formula & space group & system & method & remark & result \\
\hline
SrRh6SbAs3 & #187 & neutral vacancy on the rhodium sublattice (4-fold site), 33-atom supercell & r2SCAN+SOC & - & density of states within about 0.4 eV of the Fermi level 0.488 states/eV per atom \\
lithium azide (LiN3) & - & (010) surface, film 6.6 angstroms in thickness & HSE06 & - & theoretical band gap 5.57 eV \\
Hf3Pd4Ge2Si2 & #12 & neutral silicon antisite on the palladium site, 33-atom supercell & r2SCAN & - & density of states within about 0.4 eV of the Fermi level 0.360 states/eV per atom \\
Ca2Pd3Sb4 & I4/mmm & neutral Pd interstitial, 36-atom cell & r2SCAN+SOC & - & density of states within about 0.4 eV of the Fermi level 0.363 states/eV per atom \\
Fe6AlGe & #123 & - & BEEF-vdW & - & density of states within about 0.4 eV of the Fermi level 0.636 states/eV per atom; spin polarisation near the Fermi level -51.03 %; largest spin moment on one atom 2.340 μB \\
Mo2Rh5Co & #38 & neutral oxygen in an interstitial position, 32-atom supercell & HSE06 & - & density of states within about 0.4 eV of the Fermi level 0.442 states/eV per atom; spin polarisation near the Fermi level 5.39 %; net spin moment of the cell 10.18 μB; largest spin moment on one atom 2.236 μB \\
MoAl5 & #167 & molybdenum-site platinum, substituted fraction x = 1/8 & MS-B86bl & - & density of states within about 0.4 eV of the Fermi level 0.302 states/eV per atom \\
Hf5TaRu6 & #71 & neutral vacancy on the hafnium sublattice (site 3 of 3), 24-atom supercell, referenced to the pure elements & MS0 & doubtful: it includes the strain energy of another functional's geometry & defect formation energy 3.61 eV \\
SrN6 & #70 & nitrogen-site sulfur (3-fold site), substituted fraction x = 1/36 & SCAN+rVV10 & doubtful: it includes the strain energy of another functional's geometry & substitution energy 1.10 eV \\
Ta4Al3 & #191 & tantalum-site vanadium (8-fold site), substituted fraction x = 1/16 & r2SCAN & - & substitution energy -0.02 eV \\
Pb2CdHgSn4Se8 & #10 & - & WC & doubtful: it includes the strain energy of another functional's geometry & energy of mixing from PbCdSn2Se4 and PbHgSn2Se4 in the Cccm structure -1.454 meV/atom \\
Hf2PdAg3 & P4mm & neutral Ag-on-Hf antisite (next to 9 Ag and 1 Pd), 24-atom cell & LDA & - & density of states within about 0.4 eV of the Fermi level 0.432 states/eV per atom \\
Fe3Ge & #221 & germanium-site ruthenium, substituted fraction x = 1/8 & r2SCAN+rVV10 & - & density of states within about 0.4 eV of the Fermi level 0.567 states/eV per atom; spin polarisation near the Fermi level -18.26 %; largest spin moment on one atom 2.734 μB \\
Bi2Sb4SeTe8 & #12 & two-dimensional structure, 2L & HSEsol & - & ionization energy 5.15 eV \\
(111)-oriented antifluorite magnesium methanide surface & - & film 9.4 angstroms in thickness & WC & - & ionization energy 3.00 eV \\
MnPt2Pd6 & #12 & - & PBEsol & not the ground state & volume 14.5 Å³/atom \\
(101)-oriented BeAg2I4 surface & #121 & film 11.2 angstroms in thickness & r2SCAN & - & electron affinity 3.04 eV \\
SrSeO3 (strontium selenite) & #62 & - & HSE06 & - & theoretical widest gap near the Fermi level 5.361 eV; theoretical gap between filled and empty levels 5.361 eV \\
Pd5InSe & #123 & selenium-site sulfur, substituted fraction x = 1/4 & PET-OMat-S (machine-learned potential) & - & substitution energy 0.10 eV \\
SrNi4Ga2 & I4/mcm & (101) surface, 5.2 Å film & MACE-MPA-0 (machine-learned potential) & - & surface energy 1.13 J/m2 \\
MgHgZn2Se4 & #82 & - & HSE06 & - & volume 25.4 Å³/atom \\
(100)-oriented Hf3Zr2Mn surface & #65 & film 4.9 angstroms in thickness & LDA & - & work function 3.88 eV \\
TaPd6Te & #123 & neutral vacancy on the palladium sublattice (next to 8 Pd, 2 Ta and 2 Te), 32-atom supercell, referenced to the pure elements & SevenNet-l3i5 (machine-learned potential) & - & defect formation energy 1.06 eV \\
Tb2CoGa8 & P4/mmm & Ge substituting for Ga (site 2 of 3), 12.5% Ge & PBEsol & not the ground state & density of states within about 0.4 eV of the Fermi level 1.216 states/eV per atom; spin polarisation near the Fermi level -70.75 %; net spin moment of the cell 11.31 μB; largest spin moment on one atom 5.878 μB \\